monoclinic VNbCaO6 (No. 8); PBEsol (remark: doubtful); mean electron mass: 2.45 electron masses
monoclinic Ge2SnF8 (No. 12), isolated sheet, 3 monolayers; HSE06; mean electron mass: 1.02 electron masses
cubic AlPtTa (No. 216); HSE06; mean electron mass: 0.20 electron masses
monoclinic TiHf2S5Se (No. 8); LDA (remark: doubtful: the gap is so narrow that the bands may be inverted); mean electron mass: 0.60 electron masses
CuTeSeCl (P21/c), sheet, 2 layers; rVV10; mean electron mass: 1.96 electron masses
monoclinic AlIn4P2As3 (No. 8); HISS; mean electron mass: 0.08 electron masses
BiI2Br (P1); rVV10; mean electron mass: 0.54 electron masses
monoclinic SnZnNa2SSe3 (No. 8); PBEsol (remark: doubtful: the gap is so narrow that the bands may be inverted); mean electron mass: 0.16 electron masses
monoclinic NaH2I (No. 11); r²SCAN+D3(BJ); mean electron mass: 0.54 electron masses
Au2BrI (P42cm), sheet, 2 layers; rVV10; mean electron mass: 1.16 electron masses
CsRbLiSb (P21/m); revTPSS; mean electron mass: 0.19 electron masses
tetragonal Al2S2Te (No. 109); PBEsol; mean electron mass: 0.37 electron masses
orthorhombic AtBr2Cl (No. 36); rVV10; mean electron mass: 0.48 electron masses
trigonal Cd2RaAs2 (No. 164); r²SCAN; mean electron mass: 0.05 electron masses
rhombohedral BiScPb2O6 (No. 148); MVS; mean electron mass: 0.54 electron masses
orthorhombic InScTe3 (No. 36), isolated sheet, 1 monolayer; rVV10; mean electron mass: 0.28 electron masses